DFT results

Calculations on tetragonal TaNb2 intermetallic (I4/mmm) with MACE-MPA-0 (machine-learned potential) yield a formation energy per atom of 0.00 eV/atom.